Q: What does DFT (r2SCAN) give for a Mo(W)-C(S) pair in 2H-WS₂ in No. 194 (2H polytype, at the measured lattice, charge 0, Cs symmetry, local vibrational mode: the highest of 5)?
A: The fractional contribution of the defect's carbon atom to the kinetic energy of the mode is 0.96 and the angle between the c axis and the displacement of the defect C atom is 85 degrees.

Q: What does DFT (r2SCAN) give for a Hᵢ-B(In) pair in zinc blende InP in No. 216 (charge -1, C3v symmetry, local vibrational mode: the 6th highest of 7 found about its light atoms, in a phonon gap) (remark: the defect has a further local mode, which wasn't calculated)?
A: The maximum kinetic energy distribution (KED) fraction among the 3 phosphorus atoms 2.07 Å from the defect's boron is 0.26, the 2nd highest kinetic energy distribution (KED) fraction among the 3 phosphorus atoms 2.07 Å from the defect's boron is 0.18, the kinetic energy fraction of the mode localised on the 3rd largest contributor of the 3 P neighbours at 2.07 Å from the defect B is 0.17 and the fractional contribution of the defect's boron atom to the kinetic energy of the mode is 0.12.

Task: estimate the DFT (r2SCAN) result for a V(C)-Mg(Si) pair in 4H-SiC in No. 186 (4H polytype, charge 0, Cs symmetry, local vibrational mode: the highest of 3, mostly of atoms other than the defect's Mg, in a phonon gap).
Answer: kinetic energy distribution (KED) fraction for one carbon atom 2.10 Å from the defect's magnesium 0.46, fractional contribution of the defect's magnesium atom to the kinetic energy of the mode 0.04, modal KE fraction (nearby C, higher value of 2) 0.04, kinetic energy distribution (KED) fraction for one carbon atom 2.08 Å from the defect's magnesium 0.03 and normalised kinetic energy distribution (KED) weight of the C atom contributing less to the mode out of 2 nearby 0.03

Q: What does DFT (r2SCAN) give for a Beᵢ-B(Ga) pair in wurtzite GaN (charge +2, Cs symmetry, local vibrational mode: the 13th highest of 13, mostly of atoms other than the defect's B and Be, in a phonon gap)?
A: The mode kinetic energy fraction on N at 1.80 Å from the defect's Be is 0.03, the kinetic energy distribution (KED) fraction for one gallium atom 2.45 Å from the defect's beryllium is 0.03 and the kinetic energy distribution (KED) fraction for one gallium atom 2.29 Å from the defect's beryllium is 0.03.

Q: What does DFT (r2SCAN) give for Be on Ga's site next to Ti on Ga's site in β-Ga2O3 in C2/m (charge 0, at a 4-fold site of Ga and a 6-fold site of Ga, C1 symmetry, local vibrational mode: the only one) (remark: may lie within the host's longitudinal optical band)?
A: The fractional contribution of the defect's beryllium atom to the kinetic energy of the mode is 0.58, the mode kinetic energy fraction on O at 1.62 Å from the defect's Be is 0.12 and the mode kinetic energy fraction on O at 1.63 Å from the defect's Be is 0.10.

Q: What does DFT (r2SCAN) give for a S(N)-C(N) pair in wurtzite AlN (charge +1, Cs symmetry, local vibrational mode: the only one, in a phonon gap)?
A: The fractional contribution of the defect's carbon atom to the kinetic energy of the mode is 0.36, the kinetic energy distribution (KED) fraction for the most strongly contributing of 3 Al atoms located 1.93 Å from the defect C is 0.09, the mode kinetic energy fraction on Al at 2.02 Å from the defect's C is 0.05, the kinetic energy distribution (KED) fraction for the 2nd most contributing of 3 Al atoms located 1.93 Å from the defect C is 0.03, the fraction of the mode's kinetic energy on an Al atom 1.93 Å from the defect's C (3rd largest fraction among 3 such atoms) is 0.02 and the angle between the c axis and the displacement of the defect C atom is 20 degrees.

Task: estimate the DFT (r2SCAN) result for C on O's site next to Mg on Zr's site in monoclinic ZrO2 in P21/c (charge -2, at a 3-fold site of O, C1 symmetry, local vibrational mode: the only one) (remark: may lie within the host's longitudinal optical band).
Answer: fractional contribution of the defect's carbon atom to the kinetic energy of the mode 0.67 and mode kinetic energy fraction on O at 1.53 Å from the defect's C 0.19

Q: What does DFT (r2SCAN) give for an O(Sb) center in zinc blende GaSb (charge +1, C3v symmetry, local vibrational mode: the highest of 3, 2-fold degenerate)?
A: The fractional contribution of the defect's oxygen atom to the kinetic energy of the mode is 0.92, the maximum kinetic energy distribution (KED) fraction among the 3 gallium atoms 2.03 Å from the defect's oxygen is 0.02, the 2nd highest kinetic energy distribution (KED) fraction among the 3 gallium atoms 2.03 Å from the defect's oxygen is 0.02 and the kinetic energy fraction of the mode localised on the 3rd largest contributor of the 3 Ga neighbours at 2.03 Å from the defect O is 0.02.

Q: What does DFT (r2SCAN) give for an Oᵢ-C(Ge) pair in diamond-cubic Ge in No. 227 (at the measured lattice, charge 0, Cs symmetry, local vibrational mode: the 5th highest of 5)?
A: The fractional contribution of the defect's oxygen atom to the kinetic energy of the mode is 0.49, the kinetic energy distribution (KED) fraction for one germanium atom 1.76 Å from the defect's oxygen is 0.24, the kinetic energy distribution (KED) fraction for one germanium atom 1.79 Å from the defect's oxygen is 0.23 and the angular deviation from ⟨111⟩ of the motion of the oxygen atom in the defect is 20 degrees.

Task: estimate the DFT (r2SCAN) result for interstitial H next to interstitial H in alpha-SnO in P4/nmm (charge +2, C1 symmetry, local vibrational mode: the 5th highest of 6, a bend or wag of H across its bond to O) (remark: the structure may be metastable in r2SCAN).
Answer: mode kinetic energy fraction on the defect H with the longer nearest-neighbor H–O distance 0.93, mode kinetic energy fraction on O at 0.99 Å from the defect's H 0.05 and angle of the vibration direction to the c-axis for the defect's hydrogen atom with the greater distance to its nearest oxygen neighbor 48 degrees

Task: estimate the DFT (r2SCAN) result for a Si(Al)-O(As) pair in B3 AlAs (charge 0, C3v symmetry, local vibrational mode: the 3rd highest of 8, 2-fold degenerate, in a phonon gap) (remark: less sure, as it changed much with one k-point).
Answer: squared amplitude of the normalized mass-weighted eigenvector on a nearby Al atom (3rd largest value among 3 such atoms) 0.03

Task: estimate the DFT (r2SCAN) result for a Si(B)-C(As) pair in cubic BAs (charge 0, C3v symmetry, local vibrational mode: the 9th highest of 9, shared by the defect's C and Si, in a phonon gap).
Answer: fractional contribution of the defect's silicon atom to the kinetic energy of the mode 0.48, fractional contribution of the defect's carbon atom to the kinetic energy of the mode 0.14, kinetic energy distribution (KED) fraction for the most strongly contributing of 3 As atoms located 2.33 Å from the defect Si 0.07, kinetic energy distribution (KED) fraction for the 2nd most contributing of 3 As atoms located 2.33 Å from the defect Si 0.07, fraction of the mode's kinetic energy on an As atom 2.33 Å from the defect's Si (3rd largest fraction among 3 such atoms) 0.07 and angular deviation from ⟨111⟩ of the motion of the silicon atom in the defect 1 degrees

Q: What does DFT (r2SCAN) give for a Hᵢ-Hf(Al) pair in theta-Al₂O₃ (charge -2, Cs symmetry, local vibrational mode: the 2nd highest of 3)?
A: The fractional contribution of the defect's hydrogen atom to the kinetic energy of the mode is 0.97.

Task: estimate the DFT (r2SCAN) result for a V(La)-N(O) pair in hexagonal La₂O₃ in No. 164 (charge +2, at a 4-fold site of O, C1 symmetry, local vibrational mode: the 2nd highest of 3, mainly a stretch of O-N).
Answer: fractional contribution of the defect's nitrogen atom to the kinetic energy of the mode 0.63, mode kinetic energy fraction on O at 1.27 Å from the defect's N 0.32, mode kinetic energy fraction on O at 1.25 Å from the defect's N 0.05 and angle between the c axis and the displacement of the defect N atom 35 degrees